compound, space group, functional, result, measured
Ba₂CaTi₃O₉, #38, r²SCAN, density 5.33 g/cm³; energy above competing phases 24 meV/atom; cohesive energy 6.45 eV/atom, -
Cs₂TeSe₄, #12, r2SCAN+rVV10, density 4.79 g/cm³; energy above competing phases -24 meV/atom; cohesive energy 2.90 eV/atom, -
ZrMnCoNi, #216, r²SCAN, density 7.54 g/cm³; cohesive energy 4.89 eV/atom; states at Fermi level 0.49 per eV per atom, -
SrNi₄Si, #187, r²SCAN, density 6.76 g/cm³; cohesive energy 4.43 eV/atom; states at Fermi level 0.587 per eV per atom, -
SiO₂, #14, r2SCAN+rVV10, density 2.47 g/cm³; cohesive energy 6.54 eV/atom, "SiO2 (phase not stated): density = 2.65 g/cm³ (crystalline), cohesive energy = 445.8 kcal/mol (crystalline)"
KYCdTe₃, #160, r2SCAN+rVV10, density 4.93 g/cm³; energy above competing phases 24 meV/atom; cohesive energy 3.61 eV/atom, -
Na2S2O5, P21/m, r²SCAN, density 2.54 g/cm³; energy above competing phases 116 meV/atom; cohesive energy 4.09 eV/atom, -
Ag₂PbBr₄, #139, r²SCAN, density 6.03 g/cm³; energy above competing phases 39 meV/atom, -
CdIr2Te4, Fd-3m, r2SCAN+rVV10, density 9.02 g/cm³; energy above competing phases 42 meV/atom; cohesive energy 4.12 eV/atom, -
NaBa2IO6, Fm-3m, r2SCAN+rVV10, density 6.05 g/cm³; energy above competing phases -87 meV/atom; cohesive energy 4.50 eV/atom, -
Li₂SiO₃, #36, r²SCAN, density 2.55 g/cm³; energy above competing phases -42 meV/atom; cohesive energy 5.46 eV/atom, density = 2.52 g/cm³ (298 K)
olivine-type Ca₂GeS₄, -, r2SCAN+rVV10, density 2.66 g/cm³; energy above competing phases -21 meV/atom; cohesive energy 4.58 eV/atom, "density = 2.66 g/cm³ (orthorhombic, calculated from X-ray cell)"